DFT results

Formula	Space group	Case	Method	Result
Ba2AlNbO6	Fm-3m	+2% biaxial strain in (111), no Poisson relaxation	DFT-PBEsol	total energy per atom referenced to zero strain 12.09 meV/atom; average in-plane normal stress (+ tensile, − compressive) 7.834 GPa
Cu3Ag3In2	R-3m	ε_biax = +1.5% in the (10-10) plane	DFT-r2SCAN	average volume per atom 16.3 Å³/atom
YGe2	I41/amd	ε_biax = -2% in the (001) plane	BLYP	N(E) within ~0.2 eV of E_F 0.361 states/eV per atom
ordered Sn0.25Si0.25Ge0.5	Pmm2	-	DFT-PBEsol	formation energy 0.08 eV atom⁻¹
Cd5HgO6	C2/m	+1.6% biaxial strain in (001), no Poisson relaxation	DFT-PBEsol	R at 589 nm 24.36 %; real part of the complex refractive index at 589 nm 2.755; extinction coefficient κ (λ = 589 nm) 0.686; real part of the complex refractive index at 193 nm 1.685; extinction coefficient κ (λ = 193 nm) 1.258
Sr2CN2F2	P-3m1	-	RPA@r2SCAN	formation energy -2.29 eV atom⁻¹
InBSb2	P3m1	-	DFT-PBEsol	average volume per atom 24.0 Å³/atom
Sr2CuSb	Fm-3m	-	DFT-PBEsol	G_H 24.02 GPa; Hill Young's modulus E_H 59.70 GPa; elastic stiffness c11 76.46 GPa; elastic stiffness c12 19.75 GPa; elastic stiffness c44 21.50 GPa
ZrTiGe2O8	I-4	ε_biax = +2.4% in the (001) plane	DFT-HSE06	calculated E_g 3.98 eV
TaNi3	P63/mmc	-	DFT-PBEsol	N(E) within ~0.2 eV of E_F 0.509 states/eV per atom; G_H 105.5 GPa; Hill Young's modulus E_H 277.0 GPa; elastic stiffness c11 429.1 GPa; elastic stiffness c12 171.7 GPa; elastic stiffness c13 148.6 GPa
D022 NbAl3	I4/mmm	-	rSCAN	N(E) within ~0.2 eV of E_F 0.154 states/eV per atom; mean magnitude of the group velocity on the Fermi surface 2.999 10⁵ m/s
Zr4LiC2Bi	P-6m2	-	DFT-PBEsol	R at 589 nm 46.70 %; real part of the complex refractive index at 589 nm 2.360; extinction coefficient κ (λ = 589 nm) 2.534; real part of the complex refractive index at 193 nm 1.678; extinction coefficient κ (λ = 193 nm) 2.057